First-principles data

With r2SCAN meta-GGA, we obtain for FeCuZn intermetallic (Pbcm, #57) a formation energy from the elements of -0.01 eV per atom.

With r2SCAN meta-GGA, we obtain for Mg3Rh5 (Cmmm) a formation energy from the elements of -0.29 eV per atom.

With r2SCAN meta-GGA, we obtain for Ba2Mg4Ge3Bi (P-4m2, #115) a formation energy from the elements of -0.55 eV per atom.

With r2SCAN meta-GGA, we obtain for K2LiZnF6 (Fm-3m) a formation energy from the elements of -2.69 eV per atom.

Calculations on InSn2Te4 (I-42d) with r²SCAN+rVV10 yield a formation energy from the elements of -0.26 eV per atom.

With r2SCAN meta-GGA, we obtain for Ge11Si18P3 (P1, #1) a formation energy from the elements of 0.05 eV per atom.

Calculations on TiPd4Zn2In intermetallic (P4/mmm, #123) with r2SCAN meta-GGA yield a formation energy from the elements of -0.56 eV per atom.

Calculations on Gd2W3O12 (Pbcn) with r2SCAN meta-GGA yield a formation energy from the elements of -2.81 eV per atom. When Gd2W3O12 (C2/c) is measured, the formation enthalpy is -4607 kJ/mol, or -2.809 eV/atom (298 K).

Calculations on C11H8Cl2CuN2O (P-1, #2) with r²SCAN+rVV10 yield a formation energy from the elements of -0.14 eV per atom.

Calculations on the scandium bismuth antimonide Sc4BiSb2 (I-42d, #122) with r2SCAN meta-GGA yield a formation energy from the elements of -0.93 eV per atom.

With r2SCAN meta-GGA, we obtain for Sr4ZnIn (P4/mmm) a formation energy from the elements of -0.26 eV per atom.

With r²SCAN+rVV10, we obtain for Sr4Ge2Bi5 (P2/m) a formation energy from the elements of -0.69 eV per atom.

Calculations on BaAg2SiTe2Se2 (C2) with r²SCAN+rVV10 yield a formation energy from the elements of -0.75 eV per atom.

With r2SCAN meta-GGA, we obtain for the cadmium platinum rhodium oxide CdPtRh2O6 (Cmmm, #65) a formation energy from the elements of -0.96 eV per atom.

Calculations on C5H6NO3P (Pna2_1, #33) with r²SCAN+rVV10 yield a formation energy from the elements of -0.60 eV per atom.

With r2SCAN meta-GGA, we obtain for the potassium thulium sulfide KTmS2 (R-3m, #166) a formation energy from the elements of -2.19 eV per atom.